Simulation summary

Q: What does PBE give for SnPbF4 (P4/mmm) (remark: doubtful: it includes the strain energy of another functional's geometry)?
A: The energy of mixing from PbF2 and SnF2 in the Fm-3m structure is 0.537 meV/atom.

Task: estimate the PET-OMAD-S (machine-learned potential) result for a Bi atom occupying a Si lattice site (next to 3 Si and 1 Sn) in SnSi7 (P-43m) (1/28 substitution).
Answer: substitution energy 1.2 eV